{"formula": "rhombohedral Sb2SSeTe", "sg": "R3m", "case": "+1.5% biaxial strain in the (0001) plane", "xc": "PBE+D3(BJ)", "lowest optical phonon at the zone centre (negative if imaginary) [cm⁻¹]": 47.49}
{"formula": "CoCl2", "sg": "P-3m1", "xc": "LDA", "lowest optical phonon at the zone centre (negative if imaginary) [cm⁻¹]": 172.5}
{"formula": "BZrN2Cl", "sg": "I-4m2", "xc": "PBEsol", "lowest optical phonon at the zone centre (negative if imaginary) [cm⁻¹]": 166.9, "mean electronic relative permittivity": 6.596, "long-wavelength refractive index (mean over directions)": 2.568, "birefringence (extraordinary less ordinary index)": 0.030}
{"formula": "ZrHf3O8", "sg": "P2/m", "xc": "MACE-MPA-0 (machine-learned potential)", "lowest optical phonon at the zone centre (negative if imaginary) [cm⁻¹]": 79.15}
{"formula": "tetragonal La2PN", "sg": "P4/mmm", "xc": "PET-OMat-S (machine-learned potential)", "lowest optical phonon at the zone centre (negative if imaginary) [cm⁻¹]": -201.1}
{"formula": "rhombohedral ZnSiN2", "sg": "R3m", "case": "+1.5% biaxial strain in the (0001) plane, other dimensions held", "xc": "MACE-MPA-0 (machine-learned potential)", "lowest optical phonon at the zone centre (negative if imaginary) [cm⁻¹]": 156.0}
{"formula": "rhombohedral Al2PAs", "sg": "R3m", "xc": "GFN1-xTB (tight binding)", "lowest optical phonon at the zone centre (negative if imaginary) [cm⁻¹]": 42.73}
{"formula": "rhombohedral GeSi9", "sg": "R3m", "xc": "GFN1-xTB (tight binding)", "lowest optical phonon at the zone centre (negative if imaginary) [cm⁻¹]": 60.67}
{"formula": "spinel MoNa2O4", "xc": "r2SCAN", "lowest optical phonon at the zone centre (negative if imaginary) [cm⁻¹]": 121.4, "mean electronic relative permittivity": 2.806, "long-wavelength refractive index (mean over directions)": 1.675, "birefringence (extraordinary less ordinary index)": 0.000, "expt.": "refractive index 1.714"}
{"formula": "zinc-blende InP", "case": "-1% biaxial strain in the (001) plane", "xc": "PET-OMAD-S+D3(BJ) (machine-learned potential)", "lowest optical phonon at the zone centre (negative if imaginary) [cm⁻¹]": 310.1}
{"formula": "rhombohedral Sc2O3", "sg": "R-3c", "case": "-3% uniaxial strain along [1-100]", "xc": "PET-OMat-S (machine-learned potential)", "lowest optical phonon at the zone centre (negative if imaginary) [cm⁻¹]": 190.2}
{"formula": "cubic BaB6", "sg": "Pm-3m", "xc": "PET-MAD-S 1.6 (machine-learned potential)", "lowest optical phonon at the zone centre (negative if imaginary) [cm⁻¹]": 196.8}
{"formula": "cubic PbZrO3", "sg": "Pm-3m", "xc": "PBEsol", "lowest optical phonon at the zone centre (negative if imaginary) [cm⁻¹]": -133.4, "mean electronic relative permittivity": 6.954, "long-wavelength refractive index (mean over directions)": 2.637, "birefringence (extraordinary less ordinary index)": 0.000, "expt.": "PbZrO3 (Pbam): electronic permittivity 4.8, refractive index 2.18 (at 589 nm, middle principal value)"}
{"formula": "orthorhombic Al4P3As", "sg": "Amm2", "xc": "GFN1-xTB (tight binding)", "lowest optical phonon at the zone centre (negative if imaginary) [cm⁻¹]": 68.91}
{"formula": "gamma-MoC", "xc": "PBE", "lowest optical phonon at the zone centre (negative if imaginary) [cm⁻¹]": 525.8}
{"formula": "orthorhombic Ta2AsP", "sg": "Imm2", "xc": "PBEsol", "lowest optical phonon at the zone centre (negative if imaginary) [cm⁻¹]": 131.0}